First-principles data

rigid-ion Morse (force field) run on BaSrTi2O6 [Fm-3m], +3% biaxial strain in the (001) plane finished: strain energy E_s = 14.68 meV per atom, ⟨σ_∥⟩ (tension positive) = 6.025 GPa
rigid-ion Morse (force field) run on Ca2SrTi3O9 [Amm2], -3% uniaxial strain along [100] (remark: doubtful) finished: strain energy E_s = 7.324 meV per atom, uniaxial stress (+ tensile, − compressive) = -6.936 GPa
PET-MAD-S 1.6 (machine-learned potential) run on tiemannite (mercury selenide), (111) in-plane biaxial strain of +2.4%, no out-of-plane cell relaxation finished: strain energy E_s = 10.85 meV per atom, ⟨σ_∥⟩ (tension positive) = 2.324 GPa
GFN1-xTB (tight binding) run on anatase titanium dioxide [I4_1/amd, #141], (001) in-plane biaxial strain of +3%, no out-of-plane cell relaxation finished: strain energy E_s = 18.55 meV per atom, ⟨σ_∥⟩ (tension positive) = 8.885 GPa
vdW-DF-C09 run on HfN4Sr2Zr [C2/m, #12], under uniaxial strain of +4.5% in the [100] direction, other dimensions fixed finished: strain energy E_s = 30.31 meV per atom, uniaxial stress (+ tensile, − compressive) = 14.72 GPa
PET-OMat-S (machine-learned potential) run on IrNi2Cu2Al5 [Cm], +2% biaxial strain in the (001) plane finished: strain energy E_s = 8.374 meV per atom, ⟨σ_∥⟩ (tension positive) = 4.720 GPa
Stillinger-Weber (force field) run on MoSSe, 2D slab, biaxial strain ε_∥ = +1.2% finished: strain energy E_s = 3.360 meV per atom, mean normal membrane stress (tension positive) = 1.459 N/m
PET-OMAD-S (machine-learned potential) run on Y2Sc3N5 [C2/m], +3% uniaxial strain along [100], other dimensions held finished: strain energy E_s = 12.06 meV per atom, uniaxial stress (+ tensile, − compressive) = 10.22 GPa
SevenNet-0 (machine-learned potential) run on Os2Si2Th [I4/mmm, #139], -1.5% strain applied along the [001] axis finished: strain energy E_s = 1.694 meV per atom, uniaxial stress (+ tensile, − compressive) = -2.041 GPa
PET-OMat-S (machine-learned potential) run on CoLi2O4Rh [C2/m, #12], biaxial ε_∥ = -1%, (100) plane finished: strain energy E_s = 1.896 meV per atom, ⟨σ_∥⟩ (tension positive) = -3.414 GPa
DFT (PBE) run on BiGeSbTe4 [P2, #3], (001) in-plane biaxial strain of +2.4%, no out-of-plane cell relaxation finished: strain energy E_s = 6.274 meV per atom, ⟨σ_∥⟩ (tension positive) = 1.221 GPa
DFT (PBEsol) run on GeLiO5Ta [C2/c, #15], +1.2% strain applied along the [010] axis finished: strain energy E_s = 0.690 meV per atom, uniaxial stress (+ tensile, − compressive) = 1.773 GPa
EAM (force field) run on AlCo3 [P-3m1, #164], under uniaxial strain of -3% in the [11-20] direction, other dimensions fixed finished: strain energy E_s = 4.830 meV per atom, uniaxial stress (+ tensile, − compressive) = -4.883 GPa
MACE-MPA-0 (machine-learned potential) run on Ge4Si2Ti2W [C2, #5], +2.4% strain applied along the [010] axis finished: strain energy E_s = 5.868 meV per atom, uniaxial stress (+ tensile, − compressive) = 4.943 GPa
MACE-MPA-0 (machine-learned potential) run on ordered W0.5Mo0.5 [Cmmm, #65], biaxial ε_∥ = -1.2%, (001) plane finished: strain energy E_s = 7.626 meV per atom, ⟨σ_∥⟩ (tension positive) = -6.604 GPa
PET-OMAD-S (machine-learned potential) run on Bi6NaY [P4/mmm, #123], +1.5% strain applied along the [001] axis finished: strain energy E_s = 0.426 meV per atom, uniaxial stress (+ tensile, − compressive) = 0.316 GPa